Computed values

With MACE-MPA-0 (machine-learned potential), we obtain for orthorhombic Ti$_{4}$N$_{3}$ in Cmmm (-2.25% [010] uniaxial strain) (remark: without LO-TO splitting) a highest-frequency Γ mode without LO–TO splitting of 608 cm-1. With DFT-PBEsol, we obtain for tetragonal Cu$_{2}$RuNb in P4/mmm (remark: without LO-TO splitting) a highest-frequency Γ mode without LO–TO splitting of 245 cm-1.